First-principles data

[GGA-PBE] BiSbSe3 (#5): crystal density = 6.147 g cm⁻³, average nearest-neighbor distance = 2.697 angstrom, a = 10.79 angstrom, unit cell dimension b = 8.084 angstrom, unit-cell parameter c = 7.287 angstrom, conventional unit-cell parameter β = 105.1 deg
[r²SCAN] ScAlN2 (#166), R-3m ordered phase, 12% dissimilar pairs: crystal density = 4.213 g cm⁻³, average nearest-neighbor distance = 2.135 angstrom, a = 3.028 angstrom, unit-cell parameter c = 59.52 angstrom